First-principles data

## Si₄₀C₄₄H₆₀ model of a-SiC:H at 42 at% H, one H2 molecule, one supercell's bottleneck, ring window of 11 Si + 11 C atoms, centered 1.59 Å from the nearest atom of the guest-free host, minimum contact distance d(H–H) = 1.66 Å
r2SCAN on r2SCAN+rVV10 geometries results
remark: not checked against measurements; the glass is a bond-switching model
permeation energy barrier ΔE_perm (top of the easiest pathway through the glass, with the free gas as zero): 0.85 eV
migration energy E_m (deepest site to the peak of the lowest-barrier path across the glass): 0.85 eV

## amorphous SiO₂ (densified), one CO2 molecule
r2SCAN on r2SCAN+rVV10 geometries results
remark: not checked against measurements; the glass is a bond-switching model; in some cells a lower path may be missing
median E_a for permeation (highest transition state on the easiest route through the glass vs. the free gas, n = 5 cells): 2.43 eV
median E_a for diffusion (highest transition state on the easiest route through the glass vs. the most stable site, n = 5 cells): 2.15 eV

## glassy Si₄O₅N₂, one Xe atom, bottleneck in one glass model, ring made of 6 Si, 3 N and 3 O atoms, centred 1.94 Å from the nearest unperturbed host atom, closest guest–host contact Xe–Si at 2.79 Å
r2SCAN+rVV10 results
remark: not checked against measurements; a learned potential made the glass
permeation energy barrier ΔE_perm (top of the easiest pathway through the glass, with the free gas as zero): 4.02 eV
migration energy E_m (deepest site to the peak of the lowest-barrier path across the glass): 4.22 eV
ZPE correction to the activation energy of permeation: 0.02 eV

## Si₄₆N₃₂C₂₆H₂₈ model of a-SiCN:H at 21 at% H, one CH4 molecule
r2SCAN on r2SCAN+rVV10 geometries results
remark: not checked against measurements; the glass is a bond-switching model; for the intact gas, which may also react with the glass
median E_a for permeation (highest transition state on the easiest route through the glass vs. the free gas, n = 5 cells): 3.21 eV

## amorphous HfSiO4, one N2 molecule, at one cell's bottleneck, in a ring of 1 Hf, 5 Si and 6 O atoms, centred 1.87 Å from the nearest atom of the undisturbed glass, closest contact N to O 2.42 Å
r2SCAN on r2SCAN+rVV10 geometries results
remark: not checked against measurements; a learned potential made the glass
permeation energy barrier ΔE_perm (top of the easiest pathway through the glass, with the free gas as zero): 2.07 eV
migration energy E_m (deepest site to the peak of the lowest-barrier path across the glass): 1.81 eV

## a-C:H with 36 at.% H (modeled as C₉₆H₅₄), one NO molecule, at the bottleneck of one simulation cell, centered 1.56 Å from the nearest atom of the unperturbed glass, shortest guest–host contact N···H 1.91 Å
PBE0-D3(BJ) on r2SCAN+rVV10 geometries results
remark: not checked against measurements; the glass is a bond-switching model; the search can miss sites where the gas takes an electron or reacts; the gas reacts beyond the saddle
permeation energy barrier ΔE_perm (top of the easiest pathway through the glass, with the free gas as zero): 1.38 eV
migration energy E_m (deepest site to the peak of the lowest-barrier path across the glass): 1.20 eV

## fluorinated silica glass (SiOF) at 7 at.% F (simulated as Si₃₆F₈O₆₈), one H2O molecule, at one cell's limiting aperture, a ring window of 8 Si and 8 O atoms, centered 2.32 Å from the closest atom of the undeformed glass, nearest contact H–O 1.85 Å
PBE0-D3(BJ) on r2SCAN+rVV10 geometries results
remark: not checked against measurements; the glass is a bond-switching model
permeation energy barrier ΔE_perm (top of the easiest pathway through the glass, with the free gas as zero): -0.05 eV
migration energy E_m (deepest site to the peak of the lowest-barrier path across the glass): 0.39 eV

## a-SiBCN containing 8 at.% H (Si₂₈B₂₄N₅₄C₈H₁₀ cell), one NH3 molecule
rev-vdW-DF2 on r2SCAN+rVV10 geometries results
remark: not checked against measurements; the glass is a bond-switching model; for the intact gas, which may also react with the glass; in some cells the gas only turns or shifts at the saddle, or the barrier is only a lower bound for its path, or a lower path may be missing, or counted from a lower form of the glass
median E_a for permeation (highest transition state on the easiest route through the glass vs. the free gas, n = 5 cells): 0.71 eV
median E_a for diffusion (highest transition state on the easiest route through the glass vs. the most stable site, n = 5 cells): 2.69 eV